Relaxed structures from a DFT study of AlClI3 adsorbed on Al-terminated NiAl(100)

They can include metastable forms and reference structures, such as a clean host or a free molecule. Learned potentials proposed many of the starting structures, and made any amorphous part.

A slab (Al49ClI3Ni36), relaxed in rev-vdW-DF2 with the first 48 atoms held:
89
Lattice="10.3862 0 0 -3.9947 9.5872 0 0 0 27.5" pbc="T T F"
Al 1.997 0.4 6
Al 5.992 1.198 6
Al -0.399 1.997 6
Al 3.595 2.796 6
Al 7.59 3.595 6
Al 1.198 4.394 6
Al 5.193 5.193 6
Al -1.198 5.992 6
Al 2.796 6.791 6
Al 6.791 7.59 6
Al 0.399 8.389 6
Al 4.394 9.188 6
Ni 0 0 7.44
Ni 3.995 0.799 7.44
Ni 7.989 1.598 7.44
Ni 1.598 2.397 7.44
Ni 5.593 3.196 7.44
Ni -0.799 3.995 7.44
Ni 3.196 4.794 7.44
Ni 7.19 5.593 7.44
Ni 0.799 6.392 7.44
Ni 4.794 7.19 7.44
Ni -1.598 7.989 7.44
Ni 2.397 8.788 7.44
Al 1.997 0.4 8.881
Al 5.992 1.198 8.881
Al -0.399 1.997 8.881
Al 3.595 2.796 8.881
Al 7.59 3.595 8.881
Al 1.198 4.394 8.881
Al 5.193 5.193 8.881
Al -1.198 5.992 8.881
Al 2.796 6.791 8.881
Al 6.791 7.59 8.881
Al 0.399 8.389 8.881
Al 4.394 9.188 8.881
Ni 0 0 10.321
Ni 3.995 0.799 10.321
Ni 7.989 1.598 10.321
Ni 1.598 2.397 10.321
Ni 5.593 3.196 10.321
Ni -0.799 3.995 10.321
Ni 3.196 4.794 10.321
Ni 7.19 5.593 10.321
Ni 0.799 6.392 10.321
Ni 4.794 7.19 10.321
Ni -1.598 7.989 10.321
Ni 2.397 8.788 10.321
Al 6 1.192 11.747
Al 2.799 6.796 11.749
Al 6.782 7.595 11.747
Al 2.017 0.406 11.76
Al -0.4 1.997 11.754
Al 3.576 2.804 11.77
Al 7.588 3.616 11.76
Al 1.195 4.389 11.76
Al 5.2 5.175 11.759
Al -1.184 5.978 11.77
Al 0.38 8.388 11.759
Al 4.395 9.189 11.757
Ni 0.047 0.014 13.243
Ni 7.984 1.647 13.243
Ni 5.577 3.132 13.237
Ni 3.179 4.837 13.238
Ni 0.845 6.393 13.238
Ni 4.801 7.141 13.249
Ni -1.651 7.95 13.237
Ni 2.348 8.775 13.249
Ni 4.049 0.841 13.254
Ni 1.547 2.395 13.275
Ni -0.781 3.947 13.275
Ni 7.208 5.659 13.254
Al 4.386 9.175 14.474
Al 2.057 0.398 14.553
Al 6.026 1.18 14.65
Al 3.558 2.831 14.605
Al 7.565 3.65 14.554
Al 1.205 4.404 14.589
Al 5.204 5.139 14.562
Al -1.152 5.971 14.605
Al 6.761 7.614 14.649
Al 0.345 8.378 14.562
Al -0.426 1.957 14.669
Al 2.813 6.815 14.655
Cl -0.47 1.892 16.989
Al 4.522 9.38 16.965
I 2.781 6.768 17.322
I 6.066 1.366 17.358
I 6.917 7.723 17.358

A slab (Al49ClI3Ni36), relaxed in rev-vdW-DF2 with the first 48 atoms held:
89
Lattice="10.3862 0 0 -3.9947 9.5872 0 0 0 27.5" pbc="T T F"
Al 1.997 0.4 6
Al 5.992 1.198 6
Al -0.399 1.997 6
Al 3.595 2.796 6
Al 7.59 3.595 6
Al 1.198 4.394 6
Al 5.193 5.193 6
Al -1.198 5.992 6
Al 2.796 6.791 6
Al 6.791 7.59 6
Al 0.399 8.389 6
Al 4.394 9.188 6
Ni 0 0 7.44
Ni 3.995 0.799 7.44
Ni 7.989 1.598 7.44
Ni 1.598 2.397 7.44
Ni 5.593 3.196 7.44
Ni -0.799 3.995 7.44
Ni 3.196 4.794 7.44
Ni 7.19 5.593 7.44
Ni 0.799 6.392 7.44
Ni 4.794 7.19 7.44
Ni -1.598 7.989 7.44
Ni 2.397 8.788 7.44
Al 1.997 0.4 8.881
Al 5.992 1.198 8.881
Al -0.399 1.997 8.881
Al 3.595 2.796 8.881
Al 7.59 3.595 8.881
Al 1.198 4.394 8.881
Al 5.193 5.193 8.881
Al -1.198 5.992 8.881
Al 2.796 6.791 8.881
Al 6.791 7.59 8.881
Al 0.399 8.389 8.881
Al 4.394 9.188 8.881
Ni 0 0 10.321
Ni 3.995 0.799 10.321
Ni 7.989 1.598 10.321
Ni 1.598 2.397 10.321
Ni 5.593 3.196 10.321
Ni -0.799 3.995 10.321
Ni 3.196 4.794 10.321
Ni 7.19 5.593 10.321
Ni 0.799 6.392 10.321
Ni 4.794 7.19 10.321
Ni -1.598 7.989 10.321
Ni 2.397 8.788 10.321
Al 5.975 1.198 11.745
Al 1.204 4.379 11.747
Al 4.414 9.183 11.742
Al 1.995 0.408 11.773
Al -0.39 2.002 11.758
Al 3.604 2.786 11.792
Al 7.595 3.599 11.753
Al 5.181 5.194 11.765
Al -1.211 6.014 11.753
Al 2.796 6.78 11.754
Al 6.787 7.598 11.763
Al 0.395 8.382 11.765
Ni 7.961 1.57 13.169
Ni -0.779 4.058 13.232
Ni 7.167 5.594 13.182
Ni 0.785 6.326 13.225
Ni 2.442 8.805 13.178
Ni 3.989 0.778 13.317
Ni 1.623 2.399 13.299
Ni 5.621 3.184 13.269
Ni 3.173 4.77 13.251
Ni 4.782 7.212 13.263
Ni -1.623 8.039 13.257
Ni -3.989 9.584 13.307
Al -0.447 2.033 14.526
Al 6.009 1.175 14.608
Al 7.621 3.607 14.57
Al 1.191 4.383 14.64
Al 5.188 5.198 14.597
Al -1.245 6.037 14.588
Al 2.779 6.792 14.55
Al 6.781 7.55 14.6
Al 0.443 8.331 14.559
Al 4.391 9.21 14.622
Al 1.988 0.408 14.669
Al 3.659 2.81 14.688
I 7.197 0.425 17.022
Al 3.228 2.753 17.19
I 1.932 0.311 17.399
I 1.071 4.481 17.366
Cl 4.373 2.99 18.969

A slab (Al49ClI3Ni36), relaxed in rev-vdW-DF2 with the first 48 atoms held:
89
Lattice="10.3862 0 0 -3.9947 9.5872 0 0 0 27.5" pbc="T T F"
Al 1.997 0.4 6
Al 5.992 1.198 6
Al -0.399 1.997 6
Al 3.595 2.796 6
Al 7.59 3.595 6
Al 1.198 4.394 6
Al 5.193 5.193 6
Al -1.198 5.992 6
Al 2.796 6.791 6
Al 6.791 7.59 6
Al 0.399 8.389 6
Al 4.394 9.188 6
Ni 0 0 7.44
Ni 3.995 0.799 7.44
Ni 7.989 1.598 7.44
Ni 1.598 2.397 7.44
Ni 5.593 3.196 7.44
Ni -0.799 3.995 7.44
Ni 3.196 4.794 7.44
Ni 7.19 5.593 7.44
Ni 0.799 6.392 7.44
Ni 4.794 7.19 7.44
Ni -1.598 7.989 7.44
Ni 2.397 8.788 7.44
Al 1.997 0.4 8.881
Al 5.992 1.198 8.881
Al -0.399 1.997 8.881
Al 3.595 2.796 8.881
Al 7.59 3.595 8.881
Al 1.198 4.394 8.881
Al 5.193 5.193 8.881
Al -1.198 5.992 8.881
Al 2.796 6.791 8.881
Al 6.791 7.59 8.881
Al 0.399 8.389 8.881
Al 4.394 9.188 8.881
Ni 0 0 10.321
Ni 3.995 0.799 10.321
Ni 7.989 1.598 10.321
Ni 1.598 2.397 10.321
Ni 5.593 3.196 10.321
Ni -0.799 3.995 10.321
Ni 3.196 4.794 10.321
Ni 7.19 5.593 10.321
Ni 0.799 6.392 10.321
Ni 4.794 7.19 10.321
Ni -1.598 7.989 10.321
Ni 2.397 8.788 10.321
Al 7.574 3.595 11.747
Al 2.803 6.775 11.746
Al 0.388 8.406 11.742
Al 2.006 0.399 11.763
Al 5.992 1.208 11.758
Al -0.374 1.994 11.753
Al 3.604 2.798 11.773
Al 1.194 4.388 11.766
Al 5.18 5.197 11.792
Al -1.209 5.987 11.754
Al 6.796 7.579 11.765
Al 4.396 9.193 11.753
Ni 8.04 1.64 13.231
Ni -0.854 3.956 13.224
Ni 0.797 6.441 13.177
Ni 2.382 8.752 13.169
Ni -3.984 9.566 13.182
Ni 3.989 0.803 13.306
Ni 1.653 2.393 13.258
Ni 5.584 3.22 13.299
Ni 3.178 4.781 13.317
Ni 7.177 5.563 13.252
Ni 4.771 7.212 13.27
Ni -1.574 7.987 13.263
Al 6.043 1.168 14.526
Al 1.964 0.375 14.6
Al -0.34 1.971 14.588
Al 7.583 3.584 14.639
Al 1.128 4.412 14.559
Al -1.19 5.976 14.55
Al 2.767 6.798 14.609
Al 6.798 7.588 14.597
Al 0.421 8.395 14.621
Al 4.393 9.222 14.57
Al 3.606 2.792 14.669
Al 5.181 5.257 14.689
I 1.612 7.604 17.023
Al 5.293 4.835 17.193
I 3.54 2.697 17.398
I 7.718 3.508 17.365
Cl 5.075 5.97 18.981

A slab (Al49ClI3Ni36), relaxed in rev-vdW-DF2 with the first 48 atoms held:
89
Lattice="10.3862 0 0 -3.9947 9.5872 0 0 0 27.5" pbc="T T F"
Al 1.997 0.4 6
Al 5.992 1.198 6
Al -0.399 1.997 6
Al 3.595 2.796 6
Al 7.59 3.595 6
Al 1.198 4.394 6
Al 5.193 5.193 6
Al -1.198 5.992 6
Al 2.796 6.791 6
Al 6.791 7.59 6
Al 0.399 8.389 6
Al 4.394 9.188 6
Ni 0 0 7.44
Ni 3.995 0.799 7.44
Ni 7.989 1.598 7.44
Ni 1.598 2.397 7.44
Ni 5.593 3.196 7.44
Ni -0.799 3.995 7.44
Ni 3.196 4.794 7.44
Ni 7.19 5.593 7.44
Ni 0.799 6.392 7.44
Ni 4.794 7.19 7.44
Ni -1.598 7.989 7.44
Ni 2.397 8.788 7.44
Al 1.997 0.4 8.881
Al 5.992 1.198 8.881
Al -0.399 1.997 8.881
Al 3.595 2.796 8.881
Al 7.59 3.595 8.881
Al 1.198 4.394 8.881
Al 5.193 5.193 8.881
Al -1.198 5.992 8.881
Al 2.796 6.791 8.881
Al 6.791 7.59 8.881
Al 0.399 8.389 8.881
Al 4.394 9.188 8.881
Ni 0 0 10.321
Ni 3.995 0.799 10.321
Ni 7.989 1.598 10.321
Ni 1.598 2.397 10.321
Ni 5.593 3.196 10.321
Ni -0.799 3.995 10.321
Ni 3.196 4.794 10.321
Ni 7.19 5.593 10.321
Ni 0.799 6.392 10.321
Ni 4.794 7.19 10.321
Ni -1.598 7.989 10.321
Ni 2.397 8.788 10.321
Al 3.573 2.779 11.745
Al 7.603 3.589 11.733
Al 1.205 4.381 11.745
Al 5.202 5.208 11.735
Al 0.4 8.383 11.739
Al 1.971 0.406 11.78
Al 6.015 1.172 11.754
Al -0.399 1.992 11.78
Al -1.197 5.995 11.76
Al 2.802 6.796 11.751
Al 6.765 7.631 11.775
Al 4.403 9.193 11.798
Ni 5.596 3.177 13.138
Ni 4.004 0.762 13.162
Ni -0.781 4.008 13.247
Ni 3.216 4.797 13.196
Ni 7.204 5.626 13.2
Ni 0.8 6.379 13.212
Ni -1.608 7.983 13.213
Ni 8.02 1.616 13.332
Ni 1.557 2.403 13.347
Ni 4.766 7.177 13.319
Ni 2.381 8.744 13.271
Ni -0.022 0.087 13.37
Al 3.631 2.76 14.539
Al 7.538 3.634 14.512
Al 5.217 5.149 14.544
Al 2.048 0.386 14.616
Al 5.965 1.187 14.566
Al 1.25 4.437 14.568
Al 2.776 6.767 14.618
Al 6.795 7.613 14.591
Al 0.367 8.384 14.57
Al 4.361 9.182 14.636
Al -0.421 2.083 14.725
Al -1.201 6.012 14.682
Cl -0.548 2.652 17.021
I 2.152 5.571 17.047
I 6.319 4.229 17.078
Al -1.216 5.017 17.076
I -1.088 5.526 19.548
